Simulation summary

Compound; Symmetry; System; Theory; Remark; Result
Zr₃W₃N₄; C2, #5; neutral vacant N site (site 1 of 2), supercell size: 30 atoms; LDA; -; density of states within about 0.4 eV of the Fermi energy 0.447 states/eV per atom
Zr₅TiN₆; C2/m, #12; Nb atom occupying a Zr lattice site (site 1 of 3), substituted fraction x = 1/15; r²SCAN+SOC; -; density of states within about 0.4 eV of the Fermi energy 0.374 states/eV per atom
ZrVS4; Pc; P substituting for S (site 3 of 4), 1 in 16; PBEsol; -; "density of states within about 0.4 eV of the Fermi energy 0.349 states/eV per atom; spin polarisation of the electronic states near the Fermi level 59.69 %; total spin magnetic moment of the cell 3.027 μ_B; largest local spin magnetic moment μ_spin 0.997 μ_B"
Sr₄Mg₃; Cmmm, #65; In atom occupying a Mg lattice site, substituted fraction x = 1/12; PBEsol; -; density of states within about 0.4 eV of the Fermi energy 1.056 states/eV per atom
D024 TiPd₃; P6₃/mmc, #194; Hf atom occupying a Ti lattice site (site 1 of 2), substituted fraction x = 1/12; r²SCAN+SOC; -; density of states within about 0.4 eV of the Fermi energy 0.442 states/eV per atom
Nb₆PtAg; Pm3̄, #200; Ni atom occupying a Pt lattice site, substituted fraction x = 1/4; HISS; -; density of states within about 0.4 eV of the Fermi energy 0.819 states/eV per atom
YPo; Fm3̄m, #225; -; HSE06; -; density of states within about 0.4 eV of the Fermi energy 0.618 states/eV per atom
Ta₈Ir; I4/mmm, #139; neutral Ir on the Ta site (14-fold site), supercell size: 27 atoms; HSE06; -; density of states within about 0.4 eV of the Fermi energy 0.670 states/eV per atom
Ni2GaS3; Cc; -; WC; -; density of states within about 0.4 eV of the Fermi energy 0.789 states/eV per atom
Y₆BiSe₅; C2/m, #12; -; r²SCAN-L; -; density of states within about 0.4 eV of the Fermi energy 0.476 states/eV per atom
B2 RuAl; -; Mo atom occupying an Al lattice site, substituted fraction x = 1/16; LDA; -; density of states within about 0.4 eV of the Fermi energy 0.712 states/eV per atom
Sc₂NiAl₈; P4/mmm, #123; neutral Ni on the Al site (site 3 of 3), supercell size: 44 atoms; TASK; -; density of states within about 0.4 eV of the Fermi energy 0.272 states/eV per atom
Ba₄GeP; P4/mmm, #123; As atom occupying a P lattice site, substituted fraction x = 1/4; AM05; -; density of states within about 0.4 eV of the Fermi energy 0.622 states/eV per atom
SrAl₆; P4/mmm, #123; -; optB88-vdW; -; density of states within about 0.4 eV of the Fermi energy 0.308 states/eV per atom
ZrAuCu4; F-43m; neutral Cu-on-Au antisite, 24-atom cell; r²SCAN-L; -; density of states within about 0.4 eV of the Fermi energy 0.448 states/eV per atom
Ta3WCu4Al4; Cm; Ti substituting for Ta (next to 7 Al, 5 Cu, 1 Ta and 3 W), 1 in 9; PBEsol; -; density of states within about 0.4 eV of the Fermi energy 0.478 states/eV per atom
Hf4Zr4C7N; Cm; neutral C vacancy (site 3 of 7), 48-atom cell; BEEF-vdW; -; density of states within about 0.4 eV of the Fermi energy 0.203 states/eV per atom
Ga5AlN2As4; Cm; C substituting for N (site 1 of 2), 1 in 6; LDA; -; density of states within about 0.4 eV of the Fermi energy 0.127 states/eV per atom
BaPt₂P; I4₁/amd, #141; Se atom occupying a P lattice site, substituted fraction x = 1/8; r²SCAN+D3(BJ)-ATM; -; density of states within about 0.4 eV of the Fermi energy 0.273 states/eV per atom
AlB2-type YB₂; -; Ag atom occupying an Y lattice site, substituted fraction x = 1/8; PBEsol; -; density of states within about 0.4 eV of the Fermi energy 0.297 states/eV per atom
BaMgPdZn; R3m, #160; Cd atom occupying a Mg lattice site, substituted fraction x = 1/8; HSE06; -; density of states within about 0.4 eV of the Fermi energy 0.464 states/eV per atom
G-phase Ti₆Ni₇Al₁₆; -; Si atom occupying an Al lattice site (12-fold site), substituted fraction x = 1/16; PBEsol; -; density of states within about 0.4 eV of the Fermi energy 0.422 states/eV per atom
WC-type NbN; P-6m2; Mo substituting for Nb, 5.56% Mo; PBEsol; -; density of states within about 0.4 eV of the Fermi energy 0.108 states/eV per atom
Ti3Ir2NiAl3; P-62m; neutral Al-on-Ti antisite, 27-atom cell; r²SCAN+rVV10; doubtful: the average over energy may be far from the value at the Fermi level itself, and can even change the other way; density of states within about 0.4 eV of the Fermi energy 0.409 states/eV per atom
Ca4Ag3Ge; R-3m; -; r²SCAN+SOC; -; density of states within about 0.4 eV of the Fermi energy 0.420 states/eV per atom
Fe5Ge3; C2/c; Mo substituting for Fe (site 1 of 3), 1 in 20; LDA; -; "density of states within about 0.4 eV of the Fermi energy 0.838 states/eV per atom; spin polarisation of the electronic states near the Fermi level -37.80 %; total spin magnetic moment of the cell 41.29 μ_B; largest local spin magnetic moment μ_spin 2.494 μ_B"
Ir₂PtCuAl₈; P422, #89; Fe atom occupying a Cu lattice site, substituted fraction x = 1/4; PBEsol; -; density of states within about 0.4 eV of the Fermi energy 0.454 states/eV per atom
SrCa₃Ag₄; Pmm2, #25; neutral vacant Ag site (next to 2 Ag, 5 Ca and 2 Sr), supercell size: 32 atoms; r²SCAN+SOC; -; density of states within about 0.4 eV of the Fermi energy 0.559 states/eV per atom
Ta₂Co₆B; Fm3̄m, #225; C atom occupying a B lattice site, substituted fraction x = 1/4; AM05; -; "density of states within about 0.4 eV of the Fermi energy 0.585 states/eV per atom; spin polarisation of the electronic states near the Fermi level -8.73 %; total spin magnetic moment of the cell 1.804 μ_B; largest local spin magnetic moment μ_spin 0.104 μ_B"
Sr4Zn2AlSi5; P-6m2; neutral Sr interstitial, 36-atom cell; HSE06; -; density of states within about 0.4 eV of the Fermi energy 0.285 states/eV per atom
Y₆P₂SbAs₃; Cm, #8; -; PBEsol; -; "density of states within about 0.4 eV of the Fermi energy 0.162 states/eV per atom; mixing enthalpy with respect to P3̄m1 Y₃PSb₂ and P3̄m1 Y₃PAs₂ 11.04 meV per atom"
CaMgAg₄; F4̄3m, #216; -; MS-B86bl; -; density of states within about 0.4 eV of the Fermi energy 0.466 states/eV per atom